DFT results

At the r2SCAN+D3(BJ) level, lutetium bromide (Lu2Br5) in P2_1/m, monoclinic (-3% uniaxial strain along [010]) shows a maximum first-shell Lu–neighbour separation r_max of 3.145 Å and an average Poisson strain of 1.032 %.
At the r²SCAN level, Lu2OS2 in P2_1/c, monoclinic (at 5 GPa) shows a maximum first-shell Lu–neighbour separation r_max of 2.218 Å and a ΔV/V0 of -4.422 %.
According to r²SCAN, Lu6O3N2 in C2/m, monoclinic (+0.75% biaxial strain in the (100) plane) has a maximum first-shell Lu–neighbour separation r_max of 2.397 Å and a (100) out-of-plane strain of -0.465 %.
According to r²SCAN, yttrium lutetium oxide (YLuO3) in Pnma, orthorhombic (+3% biaxial strain in the (100) plane) has a maximum first-shell Lu–neighbour separation r_max of 2.334 Å and a (100) out-of-plane strain of -1.952 %.
At the r²SCAN level, M'-TaLuO4 in P2/c, monoclinic (-2% biaxial strain in the (100) plane) shows a maximum first-shell Lu–neighbour separation r_max of 2.446 Å and a (100) out-of-plane strain of 1.231 %.
According to r²SCAN, Lu2Cr2C3 in C2/m (-1.6% biaxial strain in the (100) plane) has a maximum first-shell Lu–neighbour separation r_max of 2.510 Å and a (100) out-of-plane strain of 1.642 %.
At the r²SCAN level, LuCu2Si in Cmcm (-1% biaxial strain in the (100) plane) shows a maximum first-shell Lu–neighbour separation r_max of 3.099 Å and a (100) out-of-plane strain of 0.956 %.
At the HSE level, LuVPO in Pmma (-1% biaxial strain in the (100) plane) shows a maximum first-shell Lu–neighbour separation r_max of 2.086 Å and a (100) out-of-plane strain of 0.565 %.